hexagonal lanthanum(III) oxide (P-3m1), -1% uniaxial strain parallel to [11-20] | GGA-PBEsol (remark: doubtful) | reciprocal of the direction-averaged inverse hole effective mass 1.441 m_0